compound; space group; case; method; remark; result
Al₆Re; Cmcm, No. 63; off-center Cl on the Al site, the 8f Al site; r2SCAN + defect scattering theory; "not checked against measurements; only the initial slope, as a whole at.% may add far less; only metastable, as the same atoms are lower as a pair"; "isotropic average of the dilute-limit defect resistivity per at.% 84.3 μΩ cm per at.%; specific residual resistivity along the a axis (dilute limit) 131 μΩ cm per at.%; Δρ0,b/c in the dilute limit 67.0 μΩ cm per at.%; Δρ0,c per at.% in the dilute limit 54.9 μΩ cm per at.%"
Zr3Al; Pm-3m; interstitial N next to a vacancy of Zr; PBEsol + defect scattering theory; not checked against measurements; specific residual resistivity (dilute limit) 48.8 μΩ cm per at.%
CoSi₂; Fm3̄m, No. 225; one added atom of copper, having taken the site of one Co, which it pushed off; RPBE + defect scattering theory; "not checked against measurements; less reliable, as a host atom has left its site"; specific residual resistivity (dilute limit) 10.5 μΩ cm per at.%
Pt₂Al₃; P3̄m1, No. 164; N in an interstitial position, having pushed one Pt off its site; LAK + defect scattering theory; "not checked against measurements; less reliable, as a host atom has left its site; spin-orbit coupling would change it"; isotropic average of the dilute-limit defect resistivity per at.% 44.6 μΩ cm per at.%
CaSi₂; R3̄m, No. 166; complex formed by O in an interstitial position and a Ca vacancy defect, in a hole beside the vacant site; PBEsol + defect scattering theory; "not checked against measurements; probably only metastable against splitting into two defects"; isotropic average of the dilute-limit defect resistivity per at.% 55.3 μΩ cm per at.%
PtAl₂; Fm3̄m, No. 225; complex formed by N in an interstitial position and an Al vacancy defect; LAK + defect scattering theory; "not checked against measurements; only metastable, as the same atoms are lower as a pair"; specific residual resistivity (dilute limit) 17.4 μΩ cm per at.%
AuAl; P21/m; reconfigured defect derived from N substituting for Au, initial site Au(2e), nearest-neighbor distance to Al 2.59 Å, β = 92°; PBEsol + defect scattering theory; "not checked against measurements; a host atom left its site as it relaxed"; isotropic average of the dilute-limit defect resistivity per at.% 27.4 μΩ cm per at.%
PtSi; Pnma, No. 62; O in an interstitial position; r2SCAN + defect scattering theory; "not checked against measurements; the crystal distorts easily, so it may depend on the cell; may depend on the cell's size; another form has nearly the same energy"; isotropic average of the dilute-limit defect resistivity per at.% 40.3 μΩ cm per at.%